Calculated properties

Formula  Symmetry  Theory  Result  experimental value
PtTeSe  P21/m  r2SCAN+D4  D_calc 9.56 g cm⁻³; formation energy with respect to competing phases 19 meV atom⁻¹; DOS(EF) 0.30 per eV per atom  -
WC-type vanadium nitride  -  r²SCAN  D_calc 6.35 g cm⁻³; formation energy with respect to competing phases -187 meV atom⁻¹; cohesive energy 6.07 eV per atom; DOS(EF) 0.10 per eV per atom  VN (Fm-3m): density 6.13 g/cm³ (298 K); VN (rock-salt, Fm-3m): cohesive energy 6.25 eV per atom
orthorhombic AgTe₅  Cmcm  r2SCAN+rVV10  enthalpy of formation 0.00 eV per atom  -
hexagonal Fe₅Si₃  P6₃/mcm  r²SCAN  maximum on-site magnetic moment 2.46 μ_B; saturation magnetisation μ_0M_s 0.00 T; magnitude of the spin polarisation P at the Fermi energy 0.00 %; magnetic energy difference ΔE = E_other − EFM (lowest-energy other order) -11 meV per magnetic atom  ordered moment 1.05 μB (D8_8 (Mn5Si3 type), for Fe, 0 K, 4d site), saturation magnetisation 0.75 T